Computed values

formula, space group, system, functional, remark, result
MgGeAs₂(110) grown on AlGaAs₂(100) [zincblende (110)], -, -, r2SCAN+rVV10 with HSE06 band edges, -, valence band offset E_v(MgGeAs₂) − E_v(AlGaAs₂) -0.0498 eV; conduction band offset E_c(MgGeAs₂) − E_c(AlGaAs₂) -0.287 eV
Pt(110)/LuTaO₄(010) interface, -, -, r2SCAN+rVV10, this method failed a lab check: work of separation, W_sep 1.00 J m-2
BiCuOTe, P4/nmm, "partner: sapphire(0001), face: (1 0 0)", "a learned potential, on a structure that it relaxed and DFT didn't", -, "MLIP work of adhesion to sapphire(0001) (MLIP-relaxed, not DFT-relaxed) 0.77 J m-2; MLIP wetting ratio on sapphire(0001) (MLIP-relaxed structure, no DFT relaxation) 0.67; interfacial energy with sapphire(0001) (MLIP, on the MLIP-relaxed structure, no DFT relaxation) 1.77 J m-2"
TiAl(110) on VFeSb(100), -, -, r2SCAN+rVV10 with HSE06 band edges, this method failed a lab check: a barrier's change between two metals on one substrate, n-type barrier height 0.608 eV; p-type barrier height 0.837 eV